r2SCAN+rVV10 predicts that a neutral Mo vacancy in 2H-MoSe2 (P63/mmc) (24-atom cell, Mo-rich) has a defect formation energy of 5.6 eV. DFT-PBE predicts that a neutral vacancy on the Si sublattice (V_Si) (site 2 of 2) in GeSi₂N₄ (Cc, No. 9) (28-atom cell, from the pure elements) (remark: doubtful: it includes the strain energy of another functional's geometry) has a defect formation energy of 9.8 eV. DFT-PBE predicts that a neutral vacancy on the S sublattice (V_S) in Li₃PS₂Se₂ (P-42₁m, No. 113) (32-atom cell, from the pure elements) has a defect formation energy of 1.2 eV. DFT-PBEsol gives a neutral vacancy on the Te sublattice (V_Te) (site 3 of 3) in Zn₄Mg₂S₃Te₃ (P3m1, No. 156) (36-atom cell, from the pure elements) a defect formation energy of 2.9 eV. PW91 predicts that a neutral vacancy on the O sublattice (V_O) (next to 1 Al, 2 Ga and 1 In) in AlGa₂InO₆ (Cm, No. 8) (30-atom cell, from the pure elements) (remark: doubtful: it includes the strain energy of another functional's geometry) has a defect formation energy of 3.4 eV. DFT-r2SCAN gives a neutral Li-on-Mg antisite defect (Li_Mg) in MgLiH₃ (R3c, No. 161) (70-atom cell, from the pure elements) (remark: doubtful: it includes the strain energy of another functional's geometry) a defect formation energy of 2.6 eV. AM05 predicts that a neutral Al interstitial (Alᵢ) in AlInYN₃ (P3m1, No. 156) (24-atom cell, from the pure elements) (remark: doubtful: it includes the strain energy of another functional's geometry) has a defect formation energy of 4.5 eV. SevenNet-0+D3(BJ) (machine-learned potential) predicts that a neutral Ga vacancy (next to 1 Ga and 3 Se) in Ga2TeSe (P-6m2) (32-atom cell, from the pure elements) has a defect formation energy of 1.8 eV. DFT-PBE gives a neutral vacancy on the O sublattice (V_O) (6-fold site) in Ru₂Ba₃LiO₉ (P6₃/mmc, No. 194) (30-atom cell, from the pure elements) (remark: not the ground state) a defect formation energy of 2.2 eV. DFT (LDA) gives a neutral vacancy on the Se sublattice (V_Se) in silicon diselenide (Ibam, No. 72) (48-atom cell, Si-rich) a defect formation energy of 1.5 eV. MACE-MPA-0 (machine-learned potential) predicts that a neutral Li interstitial in rock-salt SnTe (Fm-3m) (32-atom cell, Sn-rich) has a defect formation energy of -0.7 eV. DFT-PBEsol predicts that a neutral Ta vacancy in Ba2AlTaO6 (Fm-3m) (40-atom cell, from the pure elements) has a defect formation energy of 17.2 eV.